Simulation summary

When the reaction Si-CH3 + CH3OH → Si-OCH3 + CH4 of one molecule with one Si-CH3 bond in porous organosilicate glass (SiCOH) with two methyl groups to three Si (modelled as Si27C18O45H54) (at one 1.84 Å bond picked as typical, with the attacked Si bonded to 3 O and 1 C, and the leaving C to 3 H and 1 Si at angles of 109°, 111° and 112° to the bond, with the molecule beside it, before it reacts) is calculated with r²SCAN+rVV10 (remark: the glass is a bond-switching model), the net Bader charge of the silicon atom under attack is 3.15 e, the Bader charge q(C) of the leaving atom is -0.72 e, the Bader effective charge of the O atom originating from the molecule is -1.18 e and the QTAIM charge of the transferred H atom is 0.62 e.

We ran r²SCAN+rVV10 on the reaction Si-O + H2S → Si-SH + H-O of one molecule with one Si-O bond in organosilicate glass (SiCOH) with one methyl group to each Si (modelled as Si22C22O33H66) (at one 1.65 Å bond picked for a low product, with the attacked Si bonded to 3 O and 1 C, and the leaving O to 2 Si at an angle of 128° to the bond, in the product) (remark: the glass is a bond-switching model) and found that its net Bader charge of the silicon atom under attack is 3.02 e, its Bader charge q(O) of the leaving atom is -1.46 e, its Bader effective charge of the S atom originating from the molecule is -0.71 e and its QTAIM charge of the transferred H atom is 0.63 e.

When the reaction Si-H + CH3OH → Si-OCH3 + H2 of one molecule with one Si-H bond in hydrogenated amorphous silicon-carbon alloy (a-SiC:H) with 42 at.% H (model composition Si₄₀C₄₄H₆₀) (at one 1.49 Å bond picked as typical, with the attacked Si bonded to 1 H and 3 C, and the leaving H to 1 Si, at the transition state) is calculated with r²SCAN+rVV10 (remark: the glass is a bond-switching model), the net Bader charge of the silicon atom under attack is 2.81 e, the Bader charge q(H) of the leaving atom is -0.54 e, the Bader effective charge of the O atom originating from the molecule is -1.31 e and the QTAIM charge of the transferred H atom is 0.52 e.

We ran r²SCAN+rVV10 on the reaction Si-N + HCl → Si-Cl + H-N of one molecule with one Si-N bond in amorphous-phase Si₄O₅N₂ (prior to exposure to the molecule, single site chosen for low TS energy: bond length 1.62 Å, attacked Si bound to 4 N, leaving N bound to 2 Si at 142° to the bond) (remark: a learned potential made the glass) and found that its net Bader charge of the silicon atom under attack is 3.09 e and its Bader charge q(N) of the leaving atom is -2.23 e.

We ran r²SCAN+rVV10 on the reaction Si-C + HBr → Si-Br + H-C of one molecule with one Si-C bond in amorphous Si₄₀O₄₀N₁₈C₁₀H₁₄ cell representing SiOCN with 11 at.% H (after the molecule has cleaved one typical 1.84 Å bond between the attacked Si center with 1 O and 3 C ligands and a leaving C connected to 2 H and 2 Si at 105, 109 and 114 degrees to that bond) (remark: the glass is a bond-switching model) and found that its net Bader charge of the silicon atom under attack is 2.78 e, its Bader charge q(C) of the leaving atom is -0.72 e, its Bader effective charge of the Br atom originating from the molecule is -0.67 e and its QTAIM charge of the transferred H atom is 0.06 e.